{"formula": "cubic boron arsenide", "sg": "F4̄3m", "case": "C_As-C_As, charge 0", "xc": "r²SCAN", "remark": "such values missed their lab check, which had only other elements; one k-point can split like atoms by about 0.3 eV", "B 1s binding energy shift relative to defect-free bulk in the initial-state approximation (single atom 1.5 Å from the defect centre) [eV]": 0.86, "initial-state B 1s core-level binding-energy shift relative to the perfect crystal, averaged over 2 atoms 2.3 Å from the defect center [eV]": 0.07, "initial-state B 1s core-level binding-energy shift relative to the perfect crystal, averaged over 2 atoms 2.5 Å from the defect center [eV]": 0.15, "B 1s binding energy shift relative to defect-free bulk in the initial-state approximation (single atom 3.2 Å from the defect centre) [eV]": 0.08, "B 1s binding energy shift relative to defect-free bulk in the initial-state approximation (single atom 3.4 Å from the defect centre) [eV]": -0.30, "B 1s binding energy shift relative to defect-free bulk in the initial-state approximation (single atom 3.5 Å from the defect centre) [eV]": 0.44}
{"formula": "h-boron nitride", "sg": "P6₃/mmc", "case": "C_B-Mg_B, at the measured lattice, charge 0", "xc": "r²SCAN", "remark": "such values missed their lab check, which had only other elements", "B 1s binding energy shift relative to defect-free bulk in the initial-state approximation (single atom 2.2 Å from the defect centre) [eV]": 0.06, "B 1s binding energy shift relative to defect-free bulk in the initial-state approximation (single atom 2.3 Å from the defect centre) [eV]": -0.47, "B 1s binding energy shift relative to defect-free bulk in the initial-state approximation (single atom 3.0 Å from the defect centre) [eV]": -0.95, "B 1s binding energy shift relative to defect-free bulk in the initial-state approximation (single atom 3.1 Å from the defect centre) [eV]": -0.94, "B 1s binding energy shift relative to defect-free bulk in the initial-state approximation (single atom 3.4 Å from the defect centre) [eV]": -1.07, "boron 1s initial-state core-level shift (CLS) in binding energy with respect to the pristine crystal, for the one atom with the lower value among 2 inequivalent types 3.7 Å from the center of the defect [eV]": 0.37}